DFT results

PBEsol run on hexagonal YCu₂Al₃ (P6/mmm, hexagonal), Zn_{Al}, 1 in 18 finished: substitution energy = -0.04 eV
optB88-vdW run on tetragonal CaCoNiGe₂ (I4̄m2, tetragonal), (100) surface, 7.9 Å film (remark: doubtful) finished: work function = 3.93 eV
PBEsol run on tetragonal Nb₆WRh (I4/mmm, tetragonal) finished: density of states within about 0.4 eV of the Fermi level = 0.787 states/eV per atom
PBEsol run on rhombohedral NiAuSn₆ (R3̄, rhombohedral) finished: volume = 23.5 Å³/atom
r²SCAN run on Mn2CoAl (F-43m), Ag substituting for Mn (next to 4 Al and 4 Mn), 12.5% Ag finished: net spin moment of the cell = 30 μB, largest spin moment on one atom = 3.697 μB
LDA run on monoclinic Ca₂FeReO₆ (P2₁/c, monoclinic), (010) surface, 5.5 Å film finished: ionization energy = 4.74 eV
r²SCAN run on tetragonal RbNaSe (P4/nmm, tetragonal), (100) surface, 9.6 Å film finished: ionization energy = 3.68 eV
SCAN+rVV10 run on KNa2P (Fm-3m), (110) surface, 10.1 Å film finished: ionization energy = 2.69 eV